Calculated properties

compound & symmetry & case & theory & remark & result \\
\hline
SiH3 on Si-terminated tetragonal MoSi2(112) with 2.4 (CH3)3CN nm⁻² preadsorbed & - & 1.65 nm² of surface per periodic cell & rev-vdW-DF2 & - & shortest adsorbate-surface Si-Si bond length 2.40 angstrom; maximum Si–H bond distance in the adsorbate 1.50 angstrom \\
reaction Ti(CH3)Cl3* → Ti(CH2)Cl3* + H* on Al-terminated γ-TiAl(110) precovered with 3.7 CH3CH(CH2)CH3 per nm² & - & 1.37 nm² of surface per periodic cell & optB88-vdW//rev-vdW-DF2 & the same calculation in rev-vdW-DF2 missed its lab check on clean surfaces' barriers; the barrier may be too high, as the path starts above the reactants' lowest state; the surface itself rearranges; the layer rearranges into a higher form than its reference, and a lower one may exist; may include a further rebuilding of the surface & TS energy shift, covered minus clean surface, gas-referenced 0.93 eV \\
second TS of F⁻-induced Sn–O bond scission in aqueous Sn(OH)3-OSn(OH)3 (a molecular model of SnO2) & - & 3 further explicit waters, etchant at 1 mol/L, a path on which the metal first binds the new group; at this point: Sn-O breaks & B3LYP-D4/C-PCM & - & length of the Sn–O bond to the leaving group 3.182 angstrom; imag. freq. (abs. value) 51 1/cm \\
C-type Y2O3 & - & F substituting for O, μ_tot(q = +1) = 0 μB, μ_tot(q = 0) = 1 μB & DD-r2SCAN + one-dimensional multiphonon theory with HSE06 coupling & from an extrapolated curve; near or past the s-wave limit, so it only shows fast capture; such values missed their lab check badly, and real capture can be far faster & electron capture cross section by direct multiphonon emission at 300 K for the defect in charge state +1 8e-13 cm² \\
2H-WS2 & - & C substituting for S neighboring C substituting for S, 2H polytype, at the measured lattice, charge -1, D3h symmetry, local vibrational mode: the 3rd highest of 5, shared by the defect's C and C & r2SCAN & - & harmonic isotopic shift Δν of the doubly labelled ¹³C₂ defect relative to the ¹²C₂ defect -25.9 1/cm \\
hexagonal N1 V1 & P-6m2 & added Cd atom, on a V site, having kicked out the V atom & r2SCAN & a structure wasn't relaxed in its final electronic state & partial charge on cadmium from Bader analysis 0.62 e; local magnetic moment on Cd 0 Bohr magnetons; Ω_rel 28.1 Å^3; minimum Cd-N distance 2.07 angstrom; minimum Cd-V distance 2.17 angstrom \\
reaction SiH4* → SiH3* + H* on Si-terminated CoSi2(111) precovered with 2.7 Me-amd per nm² & - & 1.49 nm² cell, Me-amd: N,N'-dimethylacetamidinate & RPBE//rev-vdW-DF2 & the layer rearranges into a lower form than its reference; the layer has a lower arrangement that the search missed; counts from the reactant's rearranged layer & reverse barrier height, E_b,rev, from products at infinite separation on the surface 2.03 eV \\
HfO2 & Pca21 & La on Hf's site next to interstitial H, charge -2, C1 symmetry, local vibrational mode: the highest of 3 & PBEsol at r2SCAN's lattice & - & harmonic vibrational frequency 1429 1/cm \\
α-Al2O3 & R-3c & Zn on Al's site next to a vacancy of O, charge +2, spin 1/2, about C1 symmetry, nucleus: O with 3 Al at 1.87 to 2.02 Å and 1 Zn at 2.00 Å, with the most spin & HSE06 & - & local p-channel spin population (PAW-sphere projection) 0.179 electrons \\
Si(OEt)4 adsorbed on a free monolayer of WSe2 & - & non-dissociative adsorption, θ = 0.66 nm⁻² & ωB97M-V//r2SCAN+rVV10 & not checked against measurements & E_slab+ads − E_slab − E_ads,free -0.87 eV \\
tetragonal N3 Ta4 & I4/mmm & Re interstitial, rock-salt (B1) derivative with ordered vacancies & optB86b-vdW on r2SCAN geometries & not checked against measurements & E_sol(Re) vs. bulk Re 7.99 eV \\
orthorhombic Rh1 Si1 & Pnma & vanadium diffusion by exchange with a vacancy, substitutional on the Rh site, paired with a Rh vacancy, b < a < c setting, chemical potentials limited by the elemental phases or spontaneous vacancy formation, competing compounds neglected & optB86b-vdW on r2SCAN geometries & the same calculation in r2SCAN missed its lab check; an upper bound; diffusion in real samples may be far faster & activation energy of diffusion with equilibrium vacancies, Rh-rich 5.32 eV; activation energy of diffusion with equilibrium vacancies, Si-rich 3.75 eV \\
3C-SiC & F-43m & Te on Si's site next to a vacancy of Si, in the lowest form on its migration path & r2SCAN & depends on the cell's size; not checked against measurements & relaxation volume ΔV_rel of the 0 charge state -1.7 Å^3 \\
gaseous BBr(CH3)2 & - & - & ωB97X-D3(BJ) & - & electric dipole moment 1.92 D \\
clean W(110) surface & - & band of the C-C stretch of CH bonded to two C and Ru (mixed with the bend of CH bonded to two C and Ru; the higher in wavenumber of 2 such; 2 modes per cell) at the reacting site after the step RuCp2 → Ru(C5H5)* + C5H5*, cell covering 1.1 square nanometres & rev-vdW-DF2 & the product may have lower forms & mean bond length ⟨r⟩ of the stretching bonds 1.429 angstrom \\
CdTe (space group F-43m) doped with 9.0×10²⁰ cm⁻³ Li occupying 6.25% of the Cd sublattice & - & ordered neutral dopants, r2SCAN+rVV10 lattice parameters of the pristine host, spin-orbit coupling neglected & HSE06 on r2SCAN geometries & not checked against measurements & Fermi-surface band velocity as a fraction of the undoped band's, corrected for folding by the dopant superlattice 0.96; unfolded spectral weight at the Fermi level 97 %; proportion of the band's wavefunction weight on Li sites at E = E_F 0.5 %; host band weight on the substitution site before doping (at the Fermi surface) 1.0 % \\